Simulation summary

* Sb2Te3, Te PKA, tetradymite structure, 3-fold coordinated by Sb, 140-atom supercell at 0 K, r2SCAN+rVV10 lattice constants, recoil ~3° from [0001] and 53° from a bond direction, impact parameter 2.3 Å with the Te atom 3.8 Å ahead: r2SCAN molecular dynamics (remark: not checked against measurements; from the kinematics of one head-on collision with a free atom) minimum Xe ion energy to give the threshold recoil (for any lasting damage) 11.4 eV, minimum electron energy to give the threshold recoil (for any lasting damage) 458 keV
* α-cristobalite SiO2(101) with 4.9 Q3 silanols (single Si-OH) per nm², reaction O-Fe(C5H5)* + HCOOH → O-Fe(O2CH)* + CpH (co-reactant's ligand exchange; following O-H* + FeCp2 → O-Fe(C5H5)* + CpH; the grafted Fe is bonded to one O and one OH of the surface), 1.63 nm² simulation cell: r2SCAN+rVV10 (remark: not checked against measurements) adsorption energy before reaction (negative if bound) -0.92 eV, reaction energy (from the separated reactants to the separated products) -0.18 eV, reaction energy (from the separated reactants to the adsorbed products, before desorption) -1.00 eV, desorption energy of the gaseous product 0.81 eV
* Al substituted for Si at the coincidence interface of tetragonal MoSi2(110) and the O-terminated α-quartz SiO2(0001) surface, A = 1.59 nm² per solute, coincidence lattice of 9:7 surface meshes, azimuthal rotation 19°, SiO2 strained by 4.4% and 4%: RPBE (remark: not checked against measurements; an idealized interface, with no sites tried inside the SiO2; the partner has distorted) segregation energy from a substitutional site in bulk MoSi2 (negative if bound) (most stable site) -0.83 eV
* bare Rh(111) surface, band of the symmetric N-H stretch of NH2 bonded to N and Rh (one mode per cell) at the reacting site after the step N2H4 → NHNH2* + H* (N2H4 dissociates at a bond to H), slab model with a cell area of 1.0 nm²: r2SCAN+rVV10 (remark: such values missed their lab check in r2SCAN+rVV10; the product may have lower forms) harmonic wavenumber 3358 cm-1, anharmonic wavenumber (Morse estimate) 3187 cm-1, harmonic wavenumber with D in place of H 2421 cm-1